Calculated properties

Within GGA-PBEsol, MnFeNi in I4mm (remark: doubtful) is found to have a density of states within about 0.2 eV of the Fermi energy of 1.195 states/eV per atom, an avg. Fermi velocity v_F of 2.699 10⁵ m/s, a near-E_F spin polarization of -15.04 % and a largest local spin magnetic moment μ_spin of 1.747 μB.
Within r²SCAN, the (11-20) surface of IrCuAl4 in R-3m (8.3 Å thick) is found to have a density of states within about 0.2 eV of the Fermi energy of 0.436 states/eV per atom.
Within GGA-PBEsol, the (110) surface of TiTaNb2C4 in P4mm (4.4 Å thick) is found to have a density of states within about 0.2 eV of the Fermi energy of 0.403 states/eV per atom.
Within rVV10, a free-standing 2D crystal of NbW2S6 in Cm (number of layers: 2) is found to have a density of states within about 0.2 eV of the Fermi energy of 0.357 states/eV per atom.
Within DFT-LDA, a free-standing 2D crystal of CuSe in P4/nmm (1-layer) is found to have a density of states within about 0.2 eV of the Fermi energy of 0.685 states/eV per atom.
The (110) surface of Pd (21.9 Å thick) was studied in vdW-DF-C09, where its density of states within about 0.2 eV of the Fermi energy equals 2.140 states/eV per atom.
Within DFT-LDA, the (001) surface of V3Si4As2 in C222 (6.4 Å thick) is found to have a density of states within about 0.2 eV of the Fermi energy of 0.860 states/eV per atom.
Within GGA-PBE, the (110) surface of CuPt in P4/mmm (9.8 Å film) (remark: doubtful) is found to have a density of states within about 0.2 eV of the Fermi energy of 0.926 states/eV per atom.